Computed values

Formula & Case & Theory & Remark & Result \\
\hline
aqueous-phase scission of the tin–oxygen bond in Sn(OH)₂F-OSn(OH)₃ (a molecular model for SnO₂) by HF & extra explicit waters: 3, etchant: 1 M, path: new group binds to the metal first & ωB97M-V/C-PCM//B3LYP-D4 & this method missed its lab check; the metal has fewer neighbors than in many solids, so may react far more easily than its film; the metal may hold too few waters; ωB97M-V's barriers on metals are below measured ones; forms with a further bridge, which can be much lower, were left out & activation free energy at 25 °C (largest rise from the reactants or any earlier minimum) 56.8 kJ/mol; log₁₀(k_TST/s⁻¹) per bond (25 °C, [etchant] = 1 M) 2.8 \\
amorphous In-Ga-Zn-O (In:Ga:Zn = 1:4:1) & O atom (bonded to 3 Ga; 2.85 Å from the defect) at an O vacancy holding two H (charge 0; as two H on metals; the missing O was bonded to 1 In, 1 Ga and 1 Zn; nearest metals Ga at 1.7 Å, Zn at 2.1 Å, In at 2.3 Å, Ga at 3.3 Å and Ga at 3.7 Å) & HSE06 on r2SCAN geometries & such values missed their lab check; a learned potential made the glass & C_Q (e²qQ/h) of ¹⁷O 4.69 MHz \\
bare Ag(111) & C atom (in C2H5; bonded to 3 H and C) of the adsorbed product of the step ZnEt2 → ZnEt* + Et*, coverage 0.87 per nm² & RPBE ΔSCF on r2SCAN+rVV10 geometries & its lab check passed, but had no case like this; the product may have lower forms & EB(C 1s) (EF = 0, calibrated to one experimental line) 284.19 eV \\
SiCl₃OC(CH₃)(CHC(CH₃)(O))(a) → SiCl₂OC(CH₃)(CHC(CH₃)(O))(a) + Cl(a) on CoSi₂ (110) with Co/Si termination & - & r2SCAN+rVV10//rev-vdW-DF2 & not checked against measurements; a lower, chelated state may have been missed & reaction energy for separately adsorbed reactants and products -0.89 eV \\